DFT results

When ordered Ta0.5Nb0.5C (R-3m) (at 1.5 GPa) is calculated with DFT-PBEsol, the average volume per atom is 10.9 Å^3/atom.

When HfTa2Si3C6 (P3m1) (on the lattice of Ta2VSi3C6) is calculated with DFT-PBE, the electronic density of states near the Fermi level (within about 0.4 eV) is 0.198 states/eV per atom.

We ran DFT-PBEsol on GeSiO4 (Cmmm) (+3% uniaxial strain along [010], other dimensions held) and found that its static dielectric constant κ is 15.6.

When VMoSi2 (Pmmm) is calculated with SCAN, the average volume per atom is 13.4 Å^3/atom.

We ran optB88-vdW on ordered Mo0.25W0.75 (Fm-3m) (-1% biaxial strain in the (001) plane) and found that its average volume per atom is 15.8 Å^3/atom.

We ran DFT-PBE on MgCd3O4 (Cm) and found that its average volume per atom is 15.6 Å^3/atom.

When LiCaP (P-62m) (+2% biaxial strain in the (0001) plane) is calculated with DFT-PBEsol (remark: doubtful), the static dielectric constant κ is 16.9.

When HfVS4 (P-4m2) is calculated with RPBE, the magnetic moment is 0.17 μB per atom.

When Sc2InGaO6 (R3) is calculated with SevenNet-l3i5 (machine-learned potential), the average volume per atom is 11.8 Å^3/atom.

When Mn2Fe3PdNi4 (P4mm) (+1% uniaxial strain along [110]) is calculated with SevenNet-0 (machine-learned potential), the average volume per atom is 12.0 Å^3/atom.

We ran DFT-PBEsol on Co2NiSi6 (P-3m1) and found that its lattice parameter a is 3.758 Å, its c is 9.264 Å, its theoretical density is 5.059 g/cm3, its mean NN distance is 2.284 Å, its minimum distance from Co to its nearest neighbors is 2.265 Å and its maximum first-shell bond length around cobalt is 2.313 Å.

We ran GFN1-xTB (tight binding) on ordered WS0.5Se1.5 (Pmn21) and found that its average volume per atom is 18.4 Å^3/atom.